Computed values

formula; case; theory; remark; result
elementary step CCN* → C2* + N* at the Al/Ni-terminated (110) surface of NiAl; -; RPBE//rev-vdW-DF2; not checked against measurements; ΔrE for separately adsorbed species 0.33 eV
Ir(acac)(CO)2 + SiH2Cl2 → IrH(CO)2 + SiHCl2OC(CH3)(CHC(CH3)(O)) (ligand exchange, gas phase); acac: acetylacetonate; r2SCAN-D4//ωB97X-D3(BJ); not checked against measurements; reaction enthalpy ΔHr (298 K) 119.1 kJ/mol
bond scission step SiClN(C(CH3)(NCH3))(CH3)* → SiN(C(CH3)(NCH3))(CH3)* + Cl* on the Si termination of NiSi2(111); -; rev-vdW-DF2; this method missed its lab check; forward activation barrier from the adsorbed reactant 0.55 eV
amorphous indium gallium oxide with an atomic In:Ga ratio of 3:1; "In atom (with a share of the trapped electrons; neighbours O at 2.14, 2.17, 2.19 and 2.22 Å; nearest metal In at 2.71 Å; 3.7 Å from the defect) at an O vacancy holding one H (charge -1; as H on metal; the missing O was bonded to 2 In and 2 Ga; nearest metals Ga at 2.0 Å, In at 2.2 Å, In at 2.4 Å, Ga at 2.5 Å and Ga at 3.3 Å)"; LAK ΔSCF on r2SCAN geometries; "not checked against measurements; a learned potential made the glass; it may ionize in a larger cell; metals trap two of the electrons, and in HSE06 such forms are almost never as stable as charge +1; includes a lasting rearrangement of the glass; without the cell's charged background, about 0.2 eV higher per unit of positive charge"; XPS chemical shift ΔEb of the In 3d level relative to its mean in the defect-free film -0.59 eV
baddeleyite-type HfO2; vanadium atom occupying a Hf lattice site, spin state with total moment 2 μB for defect charge -1 and 3 μB for defect charge -2; HISS; such barriers missed their lab check, and real ones can be far lower; "classical electron trapping barrier from configuration-coordinate potential energy curves, defect charge -1 before capture 0.01 eV; Marcus-theory energy barrier to electron capture, initial charge -1 0.02 eV"
intermediate in the gas-phase oxidative addition of CH4 to W(CO)5 to give WH(CH3)(CO)5; singlet spin state, has both the bonds the reaction breaks and those it forms, lies off the path; PBE0-D3(BJ)//ωB97X-D3(BJ); not checked against measurements; ΔH(298 K) relative to separated reactants -41.1 kJ/mol
elementary step *SiH4 → *SiH3 + *H on the Ni/Si-terminated (010) facet of NiSi in the cell setting with b < a < c; -; rev-vdW-DF2; "not checked against measurements; a pose with a barely broken bond is lower"; ΔrE for separately adsorbed species -0.53 eV
Mg:HfO2 in the antipolar Pbca phase, 6.25 cation% Mg, with compensating V_O on 3.12% of O sites; cell and ions relaxed to zero stress, single Hf30Mg2O62 SQS cell; r2SCAN+rVV10; not checked against measurements; total energy difference with respect to the polar Pca2_1 polymorph -13.3 meV per formula unit
A15 BiNb3; r2SCAN-optimized geometry; LAK + Boltzmann transport with a constant mean free path; "the same calculation in r2SCAN missed its lab check; the mean Hall coefficient's sign depends on the scattering that is assumed"; ordinary Hall coefficient R0 in the weak-field limit at 295 K (negative for electron-like carriers) 2.27 ×10⁻¹⁰ m³/C
Cd-doped InP (F-43m, 7.3×10²⁰ cm⁻³, 3.7% of In sites substituted); periodically arranged neutral impurities, cell dimensions from r2SCAN+rVV10 for the undoped crystal, no spin-orbit interaction; DFT-r2SCAN; not checked against measurements; "doping-induced valence band edge shift (aligned at the host cores) 0.098 eV; VBM spectral weight 94 %; proportion of the VBM wavefunction residing on Cd 3.1 %; energy shift of the bottom of the conduction band on doping, with the cores of the host atoms lined up 0.062 eV; CBM spectral weight 98 %; cadmium character of the conduction band edge 0.6 %"
Nb substituting for Mo in free-standing monolayer 2H-MoTe2; -; DFT-HSE06; not checked against measurements; neutral formation energy with elemental references body-centred cubic niobium and molybdenum -0.57 eV
dissociative electron attachment to gas-phase Mo(CO)(PH3) producing Mo(CO)⁻ and PH3; -; CCSD(T)//ωB97X-D3(BJ); "not checked against measurements; some of this molecule's thresholds have a large triples correction; a ground state's spin is unsure; the neutral has a lower form"; 0 K thermochemical threshold energy 0.14 eV